Computed values

r2SCAN meta-GGA predicts that an extra F atom in amorphous W36Si14N50 (mean over cells, without zero-point energy) (remark: not checked against measurements; the glass itself settled at a site, which makes this unsure; a most stable site has a host atom moved to another place, and a lower one may have been missed; a cell of the glass isn't fully settled; a learned potential made the glass) has a solution energy Es per dissolved atom at the energetically preferred site, from F2 gas of -4.33 eV. r2SCAN meta-GGA gives an extra N atom in amorphous Ta50Si20N30 (in one cell, at the most stable site, with nearby atoms Si 1.72, Ta 2.03, Ta 2.15, Ta 2.16 Å away, without zero-point energy) (remark: not checked against measurements; a learned potential made the glass) a solution energy Es per dissolved atom at the energetically preferred site, from N2 gas of -1.13 eV. PBEsol on rescaled r²SCAN geometries predicts that an excess fluorine atom in a-Ti37Al27C36 (in one cell, at the most stable site, with nearby atoms Al 1.90, Ti 2.14, Ti 2.38 Å away, without zero-point energy) (remark: not checked against measurements; a site's energy may be too low, if the glass itself settled; a cell of the glass isn't fully settled; a most stable site has a host atom moved to another place, and a lower one may have been missed; a learned potential made the glass) has a solution energy Es per dissolved atom at the energetically preferred site, from F2 gas of -4.09 eV. RPBE on rescaled r²SCAN geometries predicts that an excess hydrogen atom in a-W4N (single-cell value, strongest binding site, W neighbor distances 1.88/1.94/1.96 Å, w/o ZPE) (remark: not checked against measurements; a learned potential made the glass) has a solution energy Es per dissolved atom at the energetically preferred site, from H2 gas of -0.10 eV.